Calculated properties

| compound | system | theory | remark | thermodynamically stable charge state with EF at the valence band maximum of amorphous Al2O3 [e] | q(EF = E_CBM), a-Al2O3 [e] |
|---|---|---|---|---|---|
| an O vacancy with added 2 F near the interface of amorphous Al2O3 on amorphous SiO2 | 1.7 Å into the amorphous SiO2 from interface 1 | TASK | one site in one model; shallow levels aren't counted; includes a wider rearrangement of the stack | 1 | 0.00 |